Compound, Space group, System, Functional, Remark, Result
tetragonal Cs₂ScI₅ (cesium scandium iodide), P4/mmm, "+1.5% strain along [001], no Poisson relaxation", MS-PBEl, doubtful, hole eff. mass (directional harmonic avg.) 1.261 mₑ
monoclinic Al₃GaO₄ (aluminum gallium oxide), C2, (001) in-plane biaxial strain of +1%, DFT (LDA), -, hole eff. mass (directional harmonic avg.) 1.253 mₑ
tetragonal BaLi₂SiO₄, I4̄2m, (100) in-plane biaxial strain of +2%, DFT-PBEsol, doubtful, hole eff. mass (directional harmonic avg.) 1.229 mₑ
monoclinic Nb₄Li₄SO₇, Cm, "biaxially strained by +2.25% in the (001) plane, cell otherwise fixed", DFT (r2SCAN), -, hole eff. mass (directional harmonic avg.) 0.725 mₑ; E_strain 10.05 meV per atom; average in-plane stress (tensile positive) 6.919 GPa
monoclinic Zn₄Cd₂S₂TeSe₃, Cm, "ε_[001] = +2%, uniaxial", DFT (r2SCAN), -, "hole eff. mass (directional harmonic avg.) 0.297 mₑ; E_strain 1.940 meV per atom; σ (uniaxial, tension positive) 1.360 GPa"
rhombohedral Bi₆O₈S, R3̄, -, DFT (LDA), -, hole eff. mass (directional harmonic avg.) 1.702 mₑ
C14H4Cl6N4, P-1, -, rVV10, doubtful, hole eff. mass (directional harmonic avg.) 4.023 mₑ
monoclinic Se₂S, C2, -, r²SCAN+D3(BJ), doubtful, hole eff. mass (directional harmonic avg.) 0.497 mₑ
trigonal Mg₂PbSe₂Te, P3m1, -, DFT-PBEsol, -, hole eff. mass (directional harmonic avg.) 0.330 mₑ
monoclinic CH₇N₇O₄, Pc, 4 GPa, EV93, doubtful, hole eff. mass (directional harmonic avg.) 5.476 mₑ
orthorhombic SrGe₄Se₄S, Immm, -, DFT-PBEsol, doubtful, hole eff. mass (directional harmonic avg.) 0.089 mₑ
triclinic C₈H₈N₁₈O₈, P1̄, (001) in-plane biaxial strain of +1%, rVV10, -, hole eff. mass (directional harmonic avg.) 5.134 mₑ; E_strain 0.239 meV per atom; average in-plane stress (tensile positive) 0.374 GPa
MgCd4Zn2Te7, Imm2, -, DFT (r2SCAN), -, hole eff. mass (directional harmonic avg.) 0.267 mₑ
K2NiF4-type Ca₂GeO₄, I4/mmm, (100) in-plane biaxial strain of +0.75%, DFT (r2SCAN), -, hole eff. mass (directional harmonic avg.) 1.298 mₑ; median energy of optical transitions 9.751 eV; E_strain 1.156 meV per atom; average in-plane stress (tensile positive) 2.445 GPa
orthorhombic CS₂, Cmce, 3 GPa, r²SCAN+D3(BJ), doubtful, hole eff. mass (directional harmonic avg.) 0.770 mₑ
orthorhombic Al₃N₂As, Cmc2₁, (001) in-plane biaxial strain of +1.5%, DFT-PBEsol, -, hole eff. mass (directional harmonic avg.) 0.962 mₑ; E_strain 5.449 meV per atom; average in-plane stress (tensile positive) 4.283 GPa
ilmenite-type LiNbO3, R-3, "+2.25% uniaxial strain along [1-100], other dimensions held", hybrid DFT (HSE06), doubtful, hole eff. mass (directional harmonic avg.) 1.759 mₑ
orthorhombic C₆H₁₁NO₂, Pna2₁, 6 GPa, DFT (r2SCAN), doubtful, hole eff. mass (directional harmonic avg.) 1.634 mₑ
tetragonal RbKHfCl₆ (rubidium potassium hafnium chloride), I4̄, -, hybrid DFT (HSE06), doubtful, hole eff. mass (directional harmonic avg.) 2.495 mₑ
triclinic C₆H₆N₂O₂Te, P1̄, 1.5 GPa, r²SCAN+D4+SOC, doubtful, hole eff. mass (directional harmonic avg.) 1.913 mₑ
GaAlN2, Cm, -, LAK, -, hole eff. mass (directional harmonic avg.) 0.691 mₑ
monoclinic benzene (C6H6), P21/c, at 1.5 GPa, DFT (LDA), doubtful, hole eff. mass (directional harmonic avg.) 1.918 mₑ
triclinic C₂₀H₁₇ClN₂O₄, P1, 4.5 GPa, DFT (LDA), -, hole eff. mass (directional harmonic avg.) 2.270 mₑ
orthorhombic Mg₂TiO₄ (magnesium titanium oxide), Imma, -, DFT (r2SCAN), doubtful, hole eff. mass (directional harmonic avg.) 2.232 mₑ